According to HSE06, a nitrogen dopant on an oxygen site in VOF in Pnma (1/8 substitution) has a lattice constant a of 7.065 Å, a lattice constant b of 3.240 Å, a lattice constant c of 5.174 Å, a mean distance from the doped site to its 4 nearest neighbours of 2.009 Å and a change in volume per atom of 0.149 %.

At the HSE06 level, the (010) face of MgPb$_3$S$_3$Se in Cm (film 10.2 angstroms in thickness) shows an electron affinity of 3.72 eV.

According to MS-PBEl, the (010) face of Sr$_2$CaAu in Pnma (film 10.3 angstroms in thickness) (remark: doubtful: it includes the strain energy of another functional's geometry) has a surface energy of 0.40 J/m2.

At the HSE06 level, the (110) surface of ScZr2Bi in Cmcm (8.3 Å film) (remark: doubtful: it includes the strain energy of another functional's geometry) shows a surface energy of 1.66 J/m2.

At the PBEsol level, Pd$_2$Te$_3$ in R$\bar{3}$ shows a density of states within about 0.4 eV of the Fermi level of 0.493 states/eV per atom.

According to LDA, a thin film exposing the (001) face of SrNi$_4$P$_2$ (~9 Å thick, indexed on the ordered crystal's axes) has a work function of 3.50 eV.

According to HSE06, the (010) face of Sr$_5$N$_2$S$_2$ in C2/m (film 7.3 angstroms in thickness) has an electron affinity of 1.98 eV.

According to HSE06, Ti2GeWC4 in Cm has a calculated band gap of 0.00 eV.

At the PET-OMat-S (machine-learned potential) level, Ru$_2$Co$_3$Ni$_5$ in P3m1 shows a shear modulus (Hill average) of 93.40 GPa, a Young's modulus (Hill average) of 244.4 GPa, an elastic constant C11 of 357.0 GPa, an elastic constant C12 of 163.6 GPa, an elastic constant C13 of 128.2 GPa and an elastic constant C33 of 361.7 GPa.

According to r²SCAN+rVV10, a sheet of TeSe2 in C2/m (4 layers) has an electron affinity of 4.20 eV.

According to r2SCAN, a copper dopant on a nickel site (6-fold site) in Ni$_2$AgAl$_3$ in P3m1 (1/8 substitution) has a lattice constant a of 2.782 Å, a lattice constant c of 12.42 Å, a mean distance from the doped site to its 6 nearest neighbours of 2.506 Å and a change in volume per atom of 0.647 %.

According to PBEsol, the (10$\bar{1}$0) face of ZrTi$_5$ in P$\bar{6}$2m (film 17.7 angstroms in thickness) has a work function of 3.28 eV.

At the LDA level, a neutral P vacancy (site 3 of 4) in CrSi4P4 in P1 (36-atom cell) shows a density of states within about 0.4 eV of the Fermi level of 0.248 states/eV per atom, a spin polarisation near the Fermi level of -66.00 %, a net spin moment of the cell of 9.012 μB and a largest spin moment on one atom of 2.741 μB.

At the PET-OMat-S (machine-learned potential) level, a neutral silver-site vacancy in PtPd$_9$Ag$_2$ in P4/mmm (24-atom simulation cell, with respect to the elemental phases) shows a defect formation energy of 1.41 eV.

At the r2SCAN level, the (100) surface of Ag2ZnSiO4 in I-4 (9.9 Å film) shows an ionization energy of 6.35 eV.

According to PBEsol, a neutral silicon-site vacancy (4-fold site) in SrCuSi$_3$ in I4mm (25-atom simulation cell, with respect to the elemental phases) has a defect formation energy of 1.09 eV.